DFT results

Formula & System & Theory & B-N distance in the transition state (breaking bond) [Å] & Magnitude of the transition state's imaginary frequency (rigid slab) [cm-1] & Net Bader charge on the adsorbate in the transition state [e] & Zero-point correction to the forward barrier [eV] \\
\hline
reaction BN(C(CH3)(NCH(CH3)2))(CH(CH3)2)* → iPr-amd* + B* on Co(0001) & iPr-amd: N,N'-diisopropylacetamidinate & rev-vdW-DF2 & 2.34 & 48 & -0.42 & -0.08 \\